Calculated properties

compound, symmetry, system, method, result
beta-NaFeO2-type magnesium silicon nitride, -, "vanadium-for-Si substitution, 1 in 8", HISS, calculated energy of the lowest unoccupied state relative to the highest occupied state 3.996 eV; total magnetic moment per cell 1 Bohr magnetons; highest spin magnetic moment among all atomic sites 0.839 Bohr magnetons
Ga5AlP3Sb3, Pmm2, "neutral Ga vacancy (site 4 of 5), 24-atom cell", DFT-HSE06, calculated energy of the lowest unoccupied state relative to the highest occupied state 0.000 eV